DFT results

GGA-PBE run on KScHf2O6 in P4/mmm finished: hole eff. mass (directional harmonic avg.) = 1.230 m_e
GGA-PBE run on Rb2SnF6 in P-3 (remark: doubtful) finished: hole eff. mass (directional harmonic avg.) = 9.181 m_e